compound & case & method & remark & result \\
\hline
GaF$_3$(01$\bar{1}$2) at its fivefold site & ligand transfer F* + HBr → Br* + HF, which hands Br to a top Ga atom (originally bonded to 5 F), 2.01 nm² slab cell & RPBE//r2SCAN+rVV10 & not checked against measurements & energy of reaction between the separated reactants and the separated products 0.02 eV; E(adsorbed products) − E(separated reactants) -0.66 eV; energy change on desorption of the gaseous product 0.67 eV \\
reaction CH$_2$* + O* → CH* + OH* on the Rh(100) surface & - & optB88-vdW//rev-vdW-DF2 & not checked against measurements & ΔE of reaction with adsorbates at infinite separation -0.82 eV \\